First-principles data

YTaMoW₃ in R3m, no. 160
functional: PBE
density of electronic states g(E) within roughly 0.4 eV on either side of the Fermi level: 0.513 states/eV per atom
E_mix (ref. YTaW₄ and YTaMo₄, both F-43m): 2.813 meV/atom

RuFe₂Ni (110) in P4/mmm, no. 123, 4.2 Å thick film
functional: PBE
net magnetic moment μ: 1.91 Bohr magnetons per atom

Sc₃TiN₄ in Pm-3m, no. 221, neutral point defect V_Sc, 32 atoms/cell
functional: PBEsol
density of electronic states g(E) within roughly 0.4 eV on either side of the Fermi level: 0.106 states/eV per atom

bismuth thioiodide in Pnma, no. 62, neutral point defect V_S, vs. pure elements, 24 atoms/cell
functional: PET-OMat-S+D3(BJ) (machine-learned potential)
remark: doubtful: it relaxed to a cell whose proportions differ from the given one's by over 8%
formation energy: 1.67 eV

CdHgSeTe (11-20) in R3m, no. 160, 4.5 Å thick film
functional: PBEsol
E_vac − E_CBM: 3.86 eV

W2MoS5Se in Cm
functional: PBE
hole effective mass mh* harmonically averaged over directions: 0.778 m_0

W₂Mo (001) in I4/mmm, no. 139, 18.9 Å thick film
functional: PBE
density of electronic states g(E) within roughly 0.2 eV on either side of the Fermi level: 0.812 states/eV per atom

gallium monosulfide in R3m, no. 160, 2D slab, 2-layer slab
functional: PBE0@PBE
calculated smallest valence-to-conduction band gap at the same k-point: 3.717 eV
lab value: bulk GaS (hexagonal, P63/mmc): smallest direct gap = 3.05 eV

Be₂Cd₃S₄Te (100) in I-4m2, no. 119, 5.8 Å thick film
functional: PBEsol
WF: 4.15 eV

C54 titanium disilicide in Fddd, no. 70, point defect W_Ti, 1 out of 12
functional: LDA
remark: doubtful: it includes the strain energy of another functional's geometry
substitution energy: 0.60 eV

silicon(IV) sulfide, point defect Se_S in a sheet, 1 out of 24
functional: PBEsol
unit cell dimension a: 3.352 angstrom
thickness between the outermost atoms: 2.933 angstrom
average distance from the impurity site to the 2 nearest atoms: 2.291 angstrom
relative change in area per atom: 0.468 %

In2GaAl2As5 in R3m, (11-20) surface, 6.2 Å film
functional: MACE-MPA-0 (machine-learned potential)
surface energy γ: 0.52 J/m²

BaCaZrHfO₆ in F-43m, no. 216
functional: PBEsol
D_calc: 6.426 g/cm3
average distance from each atom to its closest neighbor: 2.227 angstrom
unit cell dimension a: 8.249 angstrom
Ba–neighbour distance averaged over the 12 closest atoms: 2.917 angstrom
Ca–neighbour distance averaged over the 12 closest atoms: 2.917 angstrom

ordered Zr₀.₂₅Ti₀.₇₅O₂ in C222, no. 21, point defect Nb_Ti (site 1 of 2), 1 out of 9
functional: PET-OMat-S (machine-learned potential)
substitution energy: 1.45 eV

ordered CdSe₀.₇₅Te₀.₂₅ in Pmm2, no. 25
functional: PBEsol
atomic volume: 29.4 Å^3/atom

TiMoSe₄ in Pmma, no. 51
functional: PBE+D2
calculated band gap Eg: 0.00 eV

Tl4H3F, sheet
functional: HSE03
calculated band gap Eg: 1.52 eV

Na₂Al₂SiGe in P4mm, no. 99, neutral point defect V_Al, vs. pure elements, 24 atoms/cell
functional: PET-OMAD-S (machine-learned potential)
formation energy: 1.53 eV

WGeSi in P4/nmm, (100) surface, 11.4 Å film
functional: PBEsol
surface energy γ: 2.54 J/m²

SnGe₄STe₄ in Cm, no. 8, neutral point defect V_Ge (site 3 of 4), vs. pure elements, 30 atoms/cell
functional: rVV10
formation energy: 1.04 eV

ordered Cs₀.₇₅Rb₀.₂₅Cl in Cmmm, no. 65, neutral point defect Cs_Rb, 32 atoms/cell
functional: PBE
calculated widest band gap in the vicinity of the Fermi level: 5.020 eV
calculated electronic gap between occupied and empty levels: 5.020 eV

ordered NiGe₀.₅Si₀.₅ in Pmc2₁, no. 26
functional: PBEsol
atomic volume: 12.5 Å^3/atom

NiAuAg₆In₄ in Cm, no. 8
functional: revTPSS
calculated band gap Eg: 0.00 eV

SrAg₂As₂ (100) in P4/nmm, no. 129, 6.6 Å thick film
functional: PBEsol
WF: 4.21 eV